DFT results

Crystal & Symmetry & System & Functional & Magnetic moment per atom [μ_B/atom] \\
\hline
H$_2$NiO$_2$ & P$\bar{3}$m1 & sheet, 3-layer-thick film & r2SCAN+rVV10 & 0.40 \\
AgGeTi & - & (10-10) film, ≈12-Å-thick layer with the outermost Ag substituted by Tl, indices in the ordered crystal's lattice basis & PBE & 0.02 \\
ordered MnP$_{0.5}$As$_{0.5}$ & Pmc2$_1$ & - & PBEsol & 0.75 \\
Mn$_3$Sn & P6$_3$/mmc & - & PBE & 1.21 \\
half-Heusler NiMnSb & F-43m & (110) surface, 8.4 Å film & PBE & 1.33 \\
Co3Al2Fe & P-3m1 & - & PBE & 0.83 \\
copper chromium disulfide & R3m & (11$\bar{2}$0)-oriented surface, 6.9 Å thick & SCAN & 0.75 \\
FeNi$_3$ & I4/mmm & (100)-oriented surface, 5.3 Å thick & LDA & 1.22 \\